Relaxed structures from a DFT study of N on P's site next to a vacancy of Ga in GaP (F-43m)

They can include metastable forms, forms that only their symmetry keeps from distorting, and reference structures, such as a clean host or a free molecule. Many lattices were held, and may come from another functional. Learned potentials proposed many of the starting structures, and made any amorphous part.

A supercell with the defect (31 Ga, 1 N and 31 P atoms, charge -1, net moment 2 μB), relaxed in r2SCAN:
63
Lattice="0 0 10.9039 0 10.9039 0 -10.9039 0 0" pbc="T T T"
Ga -5.42 0.047 0.015
Ga -0.005 0.043 0.043
Ga -8.22 2.73 0.043
Ga -8.227 8.147 0.015
Ga -2.57 2.989 0.157
Ga -0.263 5.294 0.157
N -1.606 4.331 1.121
P -9.561 1.383 1.429
P -4.012 1.435 1.357
P -6.805 4.086 1.365
P -9.614 6.738 1.357
P -4.076 6.801 1.356
P -6.811 9.536 1.352
P -1.361 9.53 1.364
Ga -2.569 5.295 2.463
Ga -8.186 0.007 2.723
Ga -2.681 0.042 2.722
Ga -5.432 2.719 2.733
Ga -8.219 5.409 2.722
Ga -10.898 8.158 2.732
Ga -5.44 8.167 2.707
P -4.012 4.094 4.016
P -1.369 6.739 4.016
P -6.802 1.355 4.097
P -1.295 1.383 4.069
P -9.56 4.023 4.069
P -6.82 6.8 4.077
P -9.533 9.528 4.097
P -4.073 9.547 4.077
Ga -0.004 0.008 5.444
Ga -8.186 2.729 5.444
Ga -2.681 2.729 5.409
Ga -5.419 5.437 5.405
Ga -0.003 5.409 5.41
Ga -2.711 8.147 5.405
Ga -5.435 0 5.452
Ga -8.177 8.162 5.452
P -9.533 1.355 6.828
P -4.074 1.376 6.809
P -6.811 4.1 6.819
P -1.361 4.087 6.825
P -9.554 6.801 6.809
P -4.091 6.818 6.795
P -6.815 9.541 6.815
P -1.374 9.537 6.819
Ga -8.178 0 8.194
Ga -2.712 0.047 8.209
Ga -10.898 2.719 8.196
Ga -5.441 2.745 8.189
Ga -8.227 5.437 8.209
Ga -2.74 5.465 8.178
Ga -5.457 8.182 8.174
Ga -0.02 8.167 8.19
P -6.836 6.817 9.538
P -4.092 9.561 9.538
P -6.821 1.375 9.557
P -1.37 1.436 9.616
P -9.615 4.094 9.617
P -4.076 4.096 9.554
P -1.371 6.801 9.554
P -9.554 9.547 9.556
Ga -5.453 5.466 10.89
Ga -2.74 8.177 10.89

A supercell with the defect (31 Ga, 1 N and 31 P atoms, charge -1, net moment 2 μB), relaxed in HSE06:
63
Lattice="0 0 10.9039 0 10.9039 0 -10.9039 0 0" pbc="T T T"
Ga -5.421 0.047 0.015
Ga -0.008 0.043 0.043
Ga -8.222 2.734 0.042
Ga -8.225 8.146 0.015
Ga -2.566 2.996 0.159
Ga -0.269 5.292 0.159
N -1.609 4.336 1.115
P -9.56 1.382 1.435
P -4.013 1.44 1.354
P -6.806 4.088 1.364
P -9.618 6.739 1.354
P -4.077 6.803 1.356
P -6.812 9.537 1.353
P -1.362 9.531 1.364
Ga -2.566 5.292 2.456
Ga -8.182 0.003 2.729
Ga -2.683 0.043 2.718
Ga -5.433 2.72 2.732
Ga -8.221 5.409 2.717
Ga -10.898 8.158 2.732
Ga -5.44 8.166 2.71
P -4.013 4.098 4.012
P -1.372 6.738 4.012
P -6.8 1.355 4.097
P -1.29 1.383 4.068
P -9.56 4.017 4.07
P -6.824 6.797 4.076
P -9.533 9.526 4.097
P -4.071 9.549 4.076
Ga -10.902 0.004 5.448
Ga -8.182 2.723 5.448
Ga -2.683 2.734 5.408
Ga -5.421 5.437 5.405
Ga -0.008 5.409 5.409
Ga -2.711 8.146 5.406
Ga -8.176 8.16 5.454
Ga -5.434 10.902 5.454
P -9.533 1.354 6.829
P -4.071 1.376 6.807
P -6.812 4.099 6.818
P -1.362 4.088 6.824
P -9.554 6.798 6.807
P -4.093 6.818 6.794
P -6.815 9.541 6.815
P -1.373 9.538 6.818
Ga -2.711 0.046 8.21
Ga -10.898 2.72 8.197
Ga -5.441 2.742 8.19
Ga -8.225 5.437 8.209
Ga -2.739 5.465 8.178
Ga -5.455 8.181 8.175
Ga -0.016 8.166 8.189
Ga -8.176 10.902 8.196
P -6.837 6.818 9.538
P -4.093 9.562 9.538
P -6.824 1.376 9.559
P -1.372 1.439 9.617
P -9.618 4.098 9.617
P -4.077 4.096 9.553
P -1.37 6.803 9.553
P -9.554 9.549 9.558
Ga -5.452 5.465 10.89
Ga -2.74 8.177 10.89

A supercell with the defect (31 Ga, 1 N and 31 P atoms, charge -1, net moment 2 μB), relaxed in PBEsol:
63
Lattice="0 0 10.9039 0 10.9039 0 -10.9039 0 0" pbc="T T T"
Ga -10.897 0.048 0.05
Ga -5.42 0.048 0.016
Ga -8.224 2.72 0.049
Ga -8.226 8.146 0.016
Ga -2.566 2.987 0.16
Ga -0.262 5.292 0.16
N -1.618 4.343 1.109
P -4.01 1.435 1.359
P -6.807 4.085 1.367
P -9.613 6.736 1.359
P -4.074 6.8 1.361
P -6.812 9.537 1.352
P -1.359 9.534 1.368
P -9.582 1.406 1.453
Ga -2.566 5.291 2.464
Ga -8.193 0.015 2.714
Ga -2.677 0.047 2.733
Ga -5.433 2.718 2.734
Ga -8.224 5.403 2.732
Ga -10.896 8.16 2.734
Ga -5.442 8.168 2.708
P -1.272 1.406 4.046
P -9.582 3.999 4.046
P -4.01 4.093 4.017
P -1.368 6.735 4.016
P -6.806 1.355 4.097
P -6.821 6.8 4.079
P -9.534 9.532 4.097
P -4.074 9.546 4.079
Ga -0.014 0.016 5.436
Ga -8.194 2.738 5.436
Ga -2.677 2.719 5.405
Ga -10.897 5.402 5.404
Ga -5.42 5.436 5.404
Ga -2.71 8.145 5.404
Ga -5.438 0.001 5.451
Ga -8.179 8.164 5.451
P -9.534 1.355 6.824
P -4.074 1.373 6.809
P -6.812 4.1 6.818
P -1.358 4.084 6.822
P -9.552 6.8 6.809
P -4.089 6.815 6.797
P -6.814 9.54 6.816
P -1.375 9.537 6.818
Ga -8.179 0.001 8.192
Ga -2.71 0.048 8.21
Ga -10.896 2.718 8.196
Ga -5.442 2.744 8.188
Ga -8.226 5.436 8.21
Ga -2.736 5.462 8.179
Ga -5.455 8.181 8.175
Ga -0.019 8.168 8.188
P -6.833 6.815 9.541
P -4.089 9.559 9.541
P -6.821 1.373 9.556
P -1.367 1.435 9.62
P -9.613 4.093 9.62
P -4.074 4.09 9.556
P -1.366 6.799 9.556
P -9.552 9.547 9.556
Ga -5.45 5.462 10.893
Ga -2.736 8.177 10.894

A supercell with the defect (31 Ga, 1 N and 31 P atoms, charge -1, net moment 2 μB), relaxed in RPBE:
63
Lattice="0 0 10.9039 0 10.9039 0 -10.9039 0 0" pbc="T T T"
Ga -5.421 0.049 0.016
Ga -8.227 8.147 0.016
Ga -10.897 0.058 0.062
Ga -8.235 2.72 0.061
Ga -2.557 2.977 0.169
Ga -0.251 5.283 0.169
N -1.559 4.284 1.168
P -4.01 1.433 1.358
P -6.806 4.084 1.368
P -9.612 6.735 1.358
P -4.069 6.796 1.366
P -6.82 9.545 1.351
P -1.358 9.533 1.369
P -9.62 1.444 1.491
Ga -2.557 5.283 2.475
Ga -8.206 0.028 2.711
Ga -2.665 0.058 2.734
Ga -5.434 2.717 2.735
Ga -8.235 5.391 2.732
Ga -10.895 8.16 2.735
Ga -5.445 8.171 2.706
P -1.235 1.444 4.008
P -9.62 3.961 4.007
P -4.01 4.094 4.018
P -1.368 6.735 4.018
P -6.807 1.355 4.097
P -6.827 6.795 4.076
P -9.533 9.533 4.097
P -4.069 9.552 4.076
Ga -0.017 0.028 5.424
Ga -8.206 2.741 5.424
Ga -2.664 2.718 5.394
Ga -10.897 5.39 5.393
Ga -5.421 5.436 5.403
Ga -2.71 8.147 5.403
Ga -5.437 0.001 5.451
Ga -8.179 8.163 5.451
P -9.533 1.355 6.822
P -4.069 1.376 6.803
P -6.82 4.101 6.81
P -1.358 4.083 6.823
P -9.555 6.794 6.803
P -4.09 6.815 6.797
P -6.814 9.54 6.816
P -1.376 9.545 6.811
Ga -8.179 0.001 8.193
Ga -2.71 0.049 8.21
Ga -10.895 2.717 8.196
Ga -5.445 2.746 8.184
Ga -8.227 5.436 8.209
Ga -2.736 5.462 8.18
Ga -5.455 8.181 8.175
Ga -0.02 8.171 8.185
P -6.833 6.815 9.54
P -4.09 9.559 9.541
P -6.827 1.376 9.561
P -1.368 1.434 9.621
P -9.612 4.094 9.62
P -4.069 4.086 9.56
P -1.36 6.795 9.561
P -9.555 9.553 9.561
Ga -5.449 5.463 10.893
Ga -2.736 8.176 10.894
